Simulation summary

Compound & Case & Method & Remark & Result \\
\hline
CHF$_3$ on clean MgO(100) & undissociated, 0.71 molecules/nm² & ωB97M-V//r²SCAN+rVV10 & not checked against measurements & electronic adsorption energy ΔE$_{ads}$, exothermic negative -0.35 eV \\
non-crystalline In–Ga–Zn oxide with [In]:[Ga]:[Zn] = 1:3:6 & 11 O atoms (those within 4 Å of the defect) at an O vacancy (charge +2; the missing O was bonded to 1 Ga and 2 Zn; nearest metals Zn at 1.8 Å, Ga at 2.4 Å, Zn at 2.5 Å, Zn at 2.7 Å and Ga at 2.8 Å) & DFT (r2SCAN) & not checked against measurements; a learned potential made the glass; includes a lasting rearrangement of the glass; without the cell's charged background, about 0.2 eV higher per unit of positive charge & initial-state contribution to the mean oxygen 1s binding-energy shift from the same atoms in the absence of the defect 0.14 eV \\
aqueous [Ce(P$_2$O$_7$)(H$_2$O)$_6$]⁻ ion & square antiprismatic, doublet, ligand bound by 2 phosphoryl O; ligand, in any protonation state: pyrophosphate & ωB97M-V/SMD//B3LYP-D4 with no outer waters & - & intrinsic atomic orbital partial charge on cerium 1.41 e; sum of IAO partial charges over the atoms of the P$_2$O$_7$ ligand -3.11 e; average H2O ligand charge (IAO) 0.12 e; most positive IAO partial charge among the hydrogen atoms 0.426 e; electron spin population at the cerium centre 1.01 \\
step Al(C$_2$H$_5$)$_2$I* → Al(C$_2$H$_5$)I* + C$_2$H$_5$* on the θ phase of CuAl$_2$, (101) facet, Al/Cu-terminated & - & rev-vdW-DF2 & this method puts whole depositions too far uphill; a bond is so stretched that an adsorbate may be little more than its pieces & reaction energy for separately adsorbed reactants and products 0.08 eV \\
Si-terminated ZrSi$_2$(021) slab with As substituted at one Si site 0.4 Å below the surface & axes labelled so that c < a < b & RPBE on rescaled rev-vdW-DF2 geometries & the same calculation in rev-vdW-DF2 missed its lab check on pure metals & As-on-Si defect formation energy E$_f$ (chemical potentials: gas-phase AsH$_3$ − 3/2 H$_2$ for As, elemental solid for Si) -1.44 eV; solute segregation energy (zero at the corresponding site 5.3 Å deep, negative where this site is more stable) -0.99 eV \\
CHOH adsorbed on Mo(110) with a precoverage of 1.8 CH$_2$CHCHCH$_2$ nm⁻² & 1.12 nm² of surface per periodic cell & rev-vdW-DF2 & this method missed its lab check on clean surfaces; an adsorbed state may be short-lived; the layer has a lower arrangement that the search missed & shift in adsorption energy vs. the clean surface (positive if weaker) 0.09 eV \\
polar orthorhombic (Pca21) Hf0.5Zr0.5O2 with Mg on 6.25% of the cation sites and W on 6.25% of the cation sites & stress-free, one quasi-random Hf14Zr14Mg2W2O64 cell, uniform polarization reversal with oxygen crossing the cation planes, through Pbcm & r²SCAN+rVV10 & - & mean displacement of the anion sublattice relative to the cation sublattice 0.710 angstrom; path-averaged Z* per anion -2.01 e \\
hydroxylated (0001) slab of wurtzite ZnO (bridging OH: 5.6 nm⁻²) & surface Zn atom (bonded to 3 O, and to N of the adsorbate; 1.1 Å below the adsorbate-free surface's top heavy atom) beside the adsorbed product of the step O-In(NMe2)2* + H2O → O-In(NMe2)(OH)* + HNMe2 (earlier: In(NMe2)3 monomer binds at O-H and loses NMe2 as HNMe2), adsorbed at a surface density of 0.92 × 10¹⁴ per cm² & HSE06 ΔSCF on r²SCAN+rVV10 geometries & its lab check passed, but had no case like this; the slab has an unscreened polarization field; the slab's own field lowers the top's lines by roughly 0.2 eV against the substrate's; the product may have lower forms & ΔBE(Zn 2p3/2) vs. the substrate peak 0.29 eV \\